Simulation summary

amorphous In-Ga-Zn oxide (In:Ga:Zn = 4:1:1), In atom (with a share of the trapped electrons; neighbours O at 2.13, 2.14, 2.18 and 2.49 Å; nearest metal In at 2.82 Å; 5.17 Å from the defect) at interstitial H (charge -1; as a hydroxyl; nearest metals In at 2.4 Å, Zn at 2.5 Å, In at 2.5 Å, In at 2.8 Å and In at 2.9 Å) by DFT-r2SCAN (remark: such values missed their lab check, which had only other elements; a learned potential made the glass; metals trap two of the electrons, and in HSE06 such forms are almost never as stable as charge +1; includes a lasting rearrangement of the glass; the sign means little, as η is near 1) => quadrupole coupling C_Q of ¹¹⁵In -205 MHz, field-gradient asymmetry η 0.95
amorphous In-Zn-O with In:Zn = 1:1, In atom (bonded to 5 O; to 6 O without the defect; 2.58 Å from the defect) at interstitial H (charge -1; as a hydroxyl; nearest metals In at 2.6 Å, Zn at 2.6 Å, In at 2.6 Å, Zn at 2.7 Å and In at 2.9 Å) by LAK on r2SCAN geometries (remark: such values missed their lab check, which had only other elements; a learned potential made the glass; it may ionize in a larger cell; metals trap two of the electrons, and in HSE06 such forms are almost never as stable as charge +1) => quadrupole coupling C_Q of ¹¹⁵In -155 MHz
amorphous InGaZnO4 of low density (5.24 g/cm³), In atom (bonded to 5 O at 2.05 to 2.33 Å), defect-free, quenched sample 3 by LAK on r2SCAN geometries (remark: such values missed their lab check, which had only other elements; a learned potential made the glass; the sign means little, as η is near 1) => quadrupole coupling C_Q of ¹¹⁵In 193 MHz
a-InGaZnO (In:Ga:Zn = 10:1:1), In atom (bonded to 4 O at 1.98 to 2.09 Å), no defects, quench #3 by r2SCAN with semicore states (remark: such values missed their lab check, which had only other elements; a learned potential made the glass) => quadrupole coupling C_Q of ¹¹⁵In -297 MHz